Simulation summary

Crystal; Space group; Functional; Remark; Result; expt.
monoclinic Ir2MnSe4; No. 12; r2SCAN; -; "crystallographic density Dx 8.96 g cm⁻³; energy above the convex hull of competing phases 55 meV/atom; crystal binding energy relative to isolated atoms 4.42 eV/atom"; -
CaCrO4; I41/amd; r2SCAN+U; without LO-TO splitting; ω_max(Γ) 944 1/cm; -
hexagonal TaHf2Sc3B12; No. 191; r2SCAN; -; bulk modulus B 233 GPa; -
rhombohedral Al3MnLi3O8; No. 166; r2SCANh; -; heat of formation -2.78 eV/atom; -
rhombohedral SnHfCa2O6; No. 146; r2SCAN; -; "shear modulus 63 GPa; Young's modulus 163 GPa"; -
KSbO3; R-3; HSE06; -; theoretical minimum direct band gap 4.92 eV; -
(110)-oriented tetragonal platinum(II) oxide surface; -; r2SCAN; -; γ_surf 1.39 J m⁻²; -
hexagonal magnesium diboride; -; linear response in PBEsol; -; electron-phonon mass enhancement parameter λ 0.58; electron–phonon coupling constant = 0.9 (by McMillan's formula, from measured Tc and average phonon energy, mu* = 0.1 assumed)
orthorhombic ULi3O3N; No. 44; r2SCAN; -; net magnetization 0.00 Bohr magnetons per atom; -
GaWN3; Cc; r2SCANh; -; net magnetization 0.00 Bohr magnetons per atom; -
orthorhombic PdYGe2; No. 63; r2SCAN+rVV10; -; heat of formation -0.78 eV/atom; -
tetragonal SnInAgSe4; No. 82; TASK; -; theoretical band gap 1.69 eV; SnInAgSe4 (tetragonal): band gap = 0.94 eV